First-principles data

- sinoite (disilicon dinitride oxide), vacancy-Al pair (V_N–Al_Si), charge -1, spin 1/2, about C1 symmetry, nucleus: O with 2 Si at 1.62 to 1.65 Å, 1.65 Å from the atom with the most spin: r2SCAN on HSE06 geometries (remark: in a test radical the isotropic part was over 25% off the all-electron value) isotropic ¹⁷O hyperfine coupling a -28.6 MHz, axial ¹⁷O hyperfine coupling b (A∥ = a + 2b) -5.96 MHz
- anatase (titanium dioxide), Fe dopant on a Ti site, charge -2, spin 2, about D2d symmetry, nucleus: O with 2 Ti at 1.83 to 1.91 Å and 1 Fe at 2.04 Å, 2.04 Å from the atom with the most spin, mean of 4 alike: DD-PBE0 on HSE06 geometries isotropic ¹⁷O hyperfine coupling a -13.4 MHz, axial ¹⁷O hyperfine coupling b (A∥ = a + 2b) -1.34 MHz, quadrupole coupling eQVzz/h of ¹⁷O -0.83 MHz, net spin on the atom (in its Voronoi cell) 0.048 electrons
- α-alumina in #167, Al interstitial, charge -2, spin 1/2, about C3 symmetry, nucleus: O with 4 Al at 1.85 to 1.94 Å, 1.89 Å from the atom with the most spin, mean of 3 alike: HSE06 hybrid DFT (remark: the state is in doubt) isotropic ¹⁷O hyperfine coupling a -47.5 MHz, axial ¹⁷O hyperfine coupling b (A∥ = a + 2b) -7.19 MHz, quadrupole coupling eQVzz/h of ¹⁷O -2.35 MHz, field-gradient asymmetry η 0.32, net spin on the atom (in its Voronoi cell) 0.053 electrons, net s spin on the atom (in its PAW sphere) 0.005 electrons
- baddeleyite-type hafnium oxide, vacancy-Ti pair (V_O–Ti_Hf), charge -2, spin 1, on the O site with 4 Hf at a mean 2.20 Å, about C1 symmetry, nucleus: O with 2 Hf at 1.98 to 2.04 Å and 1 Ti at 2.17 Å, 2.17 Å from the atom with the most spin: r2SCAN on HSE06 geometries (remark: in a test radical the isotropic part was over 25% off the all-electron value) isotropic ¹⁷O hyperfine coupling a 0.45 MHz, axial ¹⁷O hyperfine coupling b (A∥ = a + 2b) -0.65 MHz